Calculated properties

| formula | symmetry | functional | mass density [g cm⁻³] | formation energy with respect to competing phases [meV atom⁻¹] | cohesive energy per atom [eV atom⁻¹] |
|---|---|---|---|---|---|
| Cu2MgSiTe4 | Pc | r2SCAN+rVV10 | 5.22 | 37 | 3.42 |